DFT results

According to DFT-PBEsol, BeRbCl3 [Cmc2_1] (+2.4% uniaxial strain along [001], other dimensions held) has a calculated direct gap E_g,dir of 5.314 eV.
At the DFT-PBEsol level, Sr2Ag2HfSe5 [C2/m] shows a Hill-averaged shear modulus G_H of 26.55 GPa, a Young's modulus (Voigt–Reuss–Hill average) of 69.59 GPa, an isotropic Poisson ratio (VRH) of 0.310, an isotropic aggregate V_P of 3.825 km s⁻¹, a transverse wave speed c_T in a polycrystalline solid of 2.005 km s⁻¹ and a Debye temperature from elastic constants of 230.7 K.
At the r2SCANh level, beta-B2O3 [Cmc2_1] shows a calculated electronic band gap of 10.33 eV. Measurements on B2O3 (amorphous) find an optical gap of 7.2 eV (UV absorption edge).
At the MACE-MPA-0 (machine-learned potential) level, Ru2MoHf3 [P4/mmm] (remark: without LO-TO splitting) shows a highest optical phonon frequency at Γ of 210 cm^-1.